amorphous TiO2 with 4.1 OH per 100 Å² of surface, reaction O-H* + Ru(tmm)(CO)3 → O-Ru(CO)3(tmm·H)* (Ru(tmm)(CO)3 = tricarbonyl(trimethylenemethane)ruthenium) at a full inhibitor layer of pyridine (bound by pyridine + H* → C5H6N*; 1.4 per nm²), less one molecule per cell,, 1.46 nm² cell by HSE06-D3(BJ)//r2SCAN+rVV10 (remark: not checked against measurements; one patch of a glass that a learned potential made) -> transition-state energy (relative to the separated reactants) 0.21 eV, activation barrier (from the adsorbed state) 0.99 eV, shift of the transition-state energy by the inhibitor (inhibited less uninhibited surface, each at its best site) -0.01 eV, reaction energy (from the separated reactants to the adsorbed products) -0.96 eV